DFT results

Al8SbAs7 (F-43m), Ir on Al's site, an ordered alloy, on the 16e site with 3 As + 1 Sb neighbours at a mean 2.49 Å
functional: DD-RSH-CAM
remark: a charge may not be stable
highest stable charge: 2 e

aminated monoclinic HfO2(001), with 3.8 bridging NH2 and 3.8 bridging OH per nm², then modified (NH2 replaced by Br: 2.8 per nm²), recoil ejection of Br from the surface, Br atom 0.15 Å below the topmost atom, with 2 Br-Hf bonds to the surface, recoil along the outward surface normal, 1.06 nm² cell, 0 K
functional: r2SCAN molecular dynamics
remark: not checked against measurements; it probably comes clear as an ion, and the cost of making it neutral is counted; from the kinematics of one elastic head-on hit from behind, so not a sputtering threshold
minimum He ion energy to give the threshold recoil: 32.5 eV
minimum Ne ion energy to give the threshold recoil: 9.16 eV
minimum Ar ion energy to give the threshold recoil: 6.64 eV
minimum Kr ion energy to give the threshold recoil: 5.90 eV
minimum Xe ion energy to give the threshold recoil: 6.27 eV
minimum electron energy to give the threshold recoil: 182 keV

bare Co(0001), C atom (in C2H5Zn; bonded to 2 H, C and Zn) of the adsorbed product of the step ZnEt2 → ZnEt* + Et*, coverage 1.19 per nm²
functional: r2SCAN on r2SCAN+rVV10 geometries
remark: the product may have lower forms
Bader charge of C (ground state): -0.27 e

bare (0001)-oriented β-Si₃N₄ surface, C atom (bonded to H, 2 C and Ru; one of 6 alike) of intact adsorbed Ru(EtCp)2, surface coverage 0.67 nm⁻²
functional: r2SCAN on r2SCAN+rVV10 geometries
remark: the surface is metastable, as it has a lower form; partly dissociated, with a bond stretched by over 18%
Bader charge of C (ground state): -0.15 e
Bader charge of C (with the core hole, counting its charge): -1.09 e
adsorbate's gain of Bader electrons with the core hole (which overstates the charge transfer): 0.37
range of the initial-state C 1s shifts over the like atoms (highest less lowest): 0.62 eV

Pd-doped Σ7 (213̄0)[0001] symmetric tilt grain boundary of hcp Ru, Ru substitutional site, 0.6 Å off the boundary plane, 1 solute/0.61 nm²
functional: r2SCAN
remark: this method missed its lab check
segregation energy from a substitutional site in bulk Ru (negative if bound): -0.25 eV

α-AlF3(01-12) at its fivefold site, ligand transfer F* + NbCl5 → Cl* + NbFCl4, which hands Cl to a top Al atom (originally bonded to 5 F), 1.92 nm² cell
functional: r2SCAN+rVV10
remark: this method missed its lab check on barriers; no saddle was found; the ligand ends on another atom
activation barrier (from the adsorbed state): 1.86 eV

epitaxial Al₀.₂₅Ga₀.₇₅N on GaN(0001) with no misfit strain relaxation, N vacancy with added H (charge +2; 1.4 Å into the GaN from the interface at the Ga face (0001) of GaN; nearest its centre are H at 0.0 Å, Ga at 2.1 Å and Ga at 2.1 Å) in a stack
functional: PBEsol on HSE06 geometries
remark: atoms' shifts narrowly missed their lab check; one small model of the interface; the alloy is an ordered stand-in; the passivant doesn't stay bonded at the defect
initial-state Ga 2p binding-energy shift caused by the defect (mean over 3 atoms 2.1 Å from the defect's centre): 1.42 eV
initial-state Ga 2p binding-energy shift caused by the defect (one atom 2.5 Å from the defect's centre): 1.47 eV
initial-state N 1s binding-energy shift caused by the defect (mean over 3 atoms 3.0 Å from the defect's centre): 0.87 eV
initial-state Ga 2p binding-energy shift caused by the defect (one atom 3.1 Å from the defect's centre): 0.71 eV
initial-state N 1s binding-energy shift caused by the defect (mean over 6 atoms 3.2 Å from the defect's centre): 0.85 eV
initial-state N 1s binding-energy shift caused by the defect (mean over 2 atoms 3.3 Å from the defect's centre): 0.89 eV

silicon carbodiimide nitride (No. 41), substitutional Sn impurity at the C site
functional: r2SCAN with HSE06 band edges
zero phonon line (electron capture at charge 0): 3.01 eV
relaxation energy (electron capture at charge 0): 1.45 eV
mean phonon energy (electron capture at charge 0): 61 meV
lower bound on the Huang Rhys factor (electron capture at charge 0): 24.0
classical barrier to nonradiative capture (electron capture at charge 0): 0.41 eV
emission width at 300 K (electron capture at charge 0): 0.77 eV

gas-phase abstraction Ru(C2H5)Cp(CO)2 + Cl → Ru(CH3CH)Cp(CO)2 + HCl
functional: ωB97X-D3(BJ)
Hirshfeld charge on the Ru in the first product: 0.33 e
Cl-H distance (new bond in the second product): 1.28 Å
Cl-H Mayer bond order (new bond in the second product): 0.99
Hirshfeld charge on the Cl in the second product: -0.13 e

amorphous indium-zinc oxide (5:1 In:Zn), O atom (bonded to 4 In; 3.45 Å from the defect) at an O vacancy holding two H (charge 0; as two H on metals; the missing O was bonded to 3 In; nearest metals In at 2.0 Å, In at 2.3 Å, In at 2.5 Å, Zn at 2.9 Å and In at 3.4 Å)
functional: r2SCAN
remark: such values missed their lab check; a learned potential made the glass
quadrupole coupling C_Q of ¹⁷O: 1.83 MHz
field-gradient asymmetry η: 0.57

germanium, pair made of a substitutional Ga dopant and an interstitial O atom, at the measured lattice, charge -1, atom: Ga with 4 Ge at 2.41 to 2.43 Å, part of the defect
functional: r2SCAN ΔSCF
remark: such values missed their lab check, which had only other elements; one k-point can split like atoms by about 0.3 eV
core-level Ga 2p binding-energy shift (relative to Ga on Ge's site at charge -1): 0.03 eV
initial-state part of the Ga 2p shift (relative to Ga on Ge's site at charge -1): 0.04 eV
final-state (screening) part of the Ga 2p shift (relative to Ga on Ge's site at charge -1): -0.01 eV

Pt(MeCp)Me3 adsorbed on bare GaN(10-10), coverage 1.01 per nm², reacted: split into PtC8H13 (on Ga and N) and CH3 (on Ga), 4 Pt-C bonds opened
functional: ωB97M-V//r2SCAN+rVV10
remark: not checked against measurements; other products may be lower
reactive adsorption energy from the gas (negative if exothermic): -2.83 eV

fluorinated monoclinic HfO2(-111), with 18.3 F per nm², reaction Hf* + F* + Hhfac(g) → Hf(hfac)* + HF(g) at a top Hf atom (originally bonded to 6 F; already out on the surface, 6.3 Å from its lattice site), in a rebuilt form of the surface, 1.31 nm² cell
functional: ωB97M-V//r2SCAN+rVV10
remark: not checked against measurements; the surface has many rebuilt forms, and lower ones may exist; the surface is metastable, as it has a lower form
reaction energy of the ligand's uptake: -0.53 eV

alpha-quartz SiO2 (P3221), S on O's site next to interstitial Cu, charge 0, spin 1/2, about C1 symmetry, nucleus: S with 2 Si at 2.04 to 2.42 Å and 1 Cu at 2.22 Å, part of the defect, 2.22 Å from the atom with the most spin
functional: r2SCAN on HSE06 geometries
remark: this charge is never the stable one; the isotropic part lacks core polarization
isotropic ³³S hyperfine coupling a: 81.2 MHz
axial ³³S hyperfine coupling b (A∥ = a + 2b): 23.4 MHz

amorphous Ga-Zn oxide (Ga:Zn = 1:5), O atom (bonded to 4 Zn; 3.02 Å from the defect) at an O vacancy holding one H (charge -1; as H on metal; the missing O was bonded to 5 Zn; nearest metals Zn at 2.0 Å, Zn at 2.0 Å, Zn at 2.2 Å, Zn at 2.4 Å and Zn at 2.5 Å)
functional: r2SCAN
remark: not checked against measurements; a learned potential made the glass; it may ionize in a larger cell; metals trap two of the electrons, and in HSE06 such forms are almost never as stable as charge +1; without the cell's charged background, about 0.2 eV higher per unit of positive charge; with the core hole its sign may differ
initial-state O 1s binding-energy shift (relative to its element's mean in the defect-free film): 0.12 eV
initial-state O 1s binding-energy shift (relative to the same atom without the defect): -0.06 eV

gallium antimonide, interstitial H atom, charge +1, C3v symmetry, local vibrational mode: the 2nd highest of 2, a bend or wag of H across its bonds to Sb and Ga, 2-fold degenerate
functional: r2SCAN
remark: less sure, as it changed much with one k-point
share of the mode's kinetic energy (on the defect's H): 0.93